[rev-vdW-DF2] monoclinic WTaSSe₃ (space group Cm), bromine on the selenium site (site 1 of 6), substitution level 1/12: D(E) averaged from about 0.4 eV below to about 0.4 eV above E_F = 0.259 states/eV per atom
[r2SCAN-L] TaRuB (space group Pmma), Nb substituting for Ta (11-fold site), 1 in 12 (remark: doubtful: it includes the strain energy of another functional's geometry): energy of substitution = 0.03 eV
[HISS] orthorhombic NiCoSi (space group Pnma): theoretical electronic band gap = 0.00 eV
[HSE06] tetragonal CuCo₅Ti₄ (space group P4/mmm): D(E) averaged from about 0.2 eV below to about 0.2 eV above E_F = 0.548 states/eV per atom
[r2SCAN] rhombohedral Ni₂PdGe₄ (space group R3̄m), neutral germanium-site vacancy (10-fold site), 28 atoms per supercell, pure elements as reference: formation energy E_f = 1.00 eV
[PBEsol] fluorite-type Sn₂Pt, lutetium on the tin site, substitution level 1/16: D(E) averaged from about 0.4 eV below to about 0.4 eV above E_F = 0.357 states/eV per atom
[SOGGA] orthorhombic CuAg₄(001) slab (space group Cmcm), 8.0 Å thin film: theoretical electronic band gap = 0.00 eV
[SCAN+rVV10] Ta3TiRu2Rh2Co4Al4 (space group Fmm2): magnetic moment per atom = 0.31 Bohr magnetons per atom